| crystal | symmetry | system | functional | remark | result | experiment |
|---|---|---|---|---|---|---|
| WPtAgAl | F-43m | - | WC | - | theoretical band gap 0.00 eV | - |
| Mo3WO12 | P1 | +3% biaxial strain in the (001) plane, other dimensions held | DFT (r2SCAN) | - | mean distance to the nearest neighbour 1.759 Å | - |
| ω-titanium | - | +1.5% axial strain in the [0001] direction | hybrid DFT (HSE06) | - | theoretical band gap 0.00 eV | unstrained Ti (hexagonal): band gap 0 eV (a metal, no gap) |
| MoPtAl$_{2}$ | P4/mmm | - | r2SCAN-L | - | volume 14.7 Å³/atom | - |
| rhombohedral graphite (carbon) | - | +1% axial strain in the [11$\bar{2}$0] direction | DFT (LDA) | without LO-TO splitting | top optical phonon 1575 cm-1 | unstrained C (diamond, Fd-3m): highest zone-centre phonon 1332.3 cm⁻¹ (triply degenerate, only first-order mode, Raman) |
| Na$_{2}$AgAuF$_{8}$ | Fmmm | - | DFT (LDA) | doubtful: it includes the strain energy of another functional's geometry | energy of formation -1.88 eV/atom | - |
| SiSO | I2$_{1}$2$_{1}$2$_{1}$ | - | DFT (r2SCAN) | doubtful: the cell and its end members may not have kept one structure | energy of mixing from SiS2 and SiO2 in the I-42d structure 97.98 meV/atom | - |
| Mg$_{2}$ZrS$_{4}$ | C2/m | - | optPBE-vdW | doubtful | mean electron mass 0.77 m_e | - |
| InAlSe3 | Cc | - | hybrid DFT (HSE06) | without LO-TO splitting | top optical phonon 408 cm-1 | - |
| Ba$_{4}$O$_{3}$F$_{2}$ | C2/m | - | r2SCAN+D4 | - | energy of formation -3.21 eV/atom | - |
| Al$_{2}$GeS | I$\bar{4}$2d | - | DFT (PBEsol) | - | mean electron mass 0.31 m_e | - |
| LaInTe$_{2}$ | R3m | -1% axial strain in the [11$\bar{2}$0] direction | DFT (LDA) | - | volume 34.6 Å³/atom | - |
| YScIn$_{2}$N$_{4}$ | P4mm | (001)-plane biaxial strain: +2% | SevenNet-l3i5+D3(BJ) (machine-learned potential) | - | lowest optical phonon at the zone centre (negative if imaginary) 100.0 cm⁻¹ | - |
| Cs2SCl4IBr | I4mm | - | TM | - | volume 30.9 Å³/atom | - |
| BaZnAuGa$_{2}$ | Imm2 | - | DFT (r2SCAN) | - | phonon-limited resistivity at 300 K 31.5 μΩ cm | - |
| HfPtAg2 | I4/mmm | on the lattice of HfPtPd2 | optB86b-vdW | - | density of states within about 0.2 eV of the Fermi level 0.453 states/eV per atom; mean Fermi velocity 4.548 10⁵ m/s | - |
| W5Pb | Cmmm | - | DFT (r2SCAN) | - | energy of formation 0.60 eV/atom | - |
| In$_{7}$P$_{3}$AsSb$_{3}$ | R3m | - | DFT (r2SCAN) | - | lattice constant a 4.392 Å; lattice constant c 75.57 Å; density 5.276 g/cm³; mean distance to the nearest neighbour 2.645 Å | - |
| Hf4PdAg | Cmmm | - | DFT (PBEsol) | - | energy of formation -0.32 eV/atom | - |
| CuCd$_{2}$GaSe$_{4}$ | I$\bar{4}$ | - | DFT (r2SCAN) | - | volume 25.1 Å³/atom | - |
| LaGaOTe$_{2}$ | Pca2$_{1}$ | - | DFT (PBEsol) | - | volume 24.4 Å³/atom | - |
| TaPt$_{2}$S$_{3}$Te$_{3}$ | Cm | - | r2SCAN+D3(BJ) | - | mean distance from Te to its 3 nearest neighbours 2.742 Å | - |
| K$_{6}$Au$_{2}$IBr$_{3}$ | C2 | - | hybrid DFT (HSE06) | - | mean electron mass 0.85 m_e | - |
| La$_{2}$Ag$_{3}$NiAl$_{2}$ | P3m1 | - | PET-OMat-S (machine-learned potential) | - | lowest optical phonon at the zone centre (negative if imaginary) 60.33 cm⁻¹ | - |